{"formula": "SrFeAlSe4", "sg": "P4/nbm", "case": "at 2 GPa", "xc": "PBEsol+SOC", "density of states within about 0.4 eV of the Fermi level [states/eV per atom]": 0.450, "largest spin moment on one atom [μB]": 3.377, "largest orbital moment on one atom, in size [μB]": 0.068}
{"formula": "HgLi2SSe3Sn", "sg": "Cm", "xc": "PBEsol", "electron effective mass [m_e]": 0.14}
{"formula": "AuNi5", "sg": "P4/mmm", "xc": "r2SCAN", "transverse speed of sound in a polycrystal [km/s]": 2.545, "elastic Debye temperature [K]": 373.3}
{"formula": "Co4Ni", "sg": "Immm", "case": "-0.8% biaxial strain in the (100) plane", "xc": "PET-OMat-S (machine-learned potential)", "energy relative to the unstrained cell [meV/atom]": 1.620, "mean in-plane stress, positive in tension [GPa]": -3.013}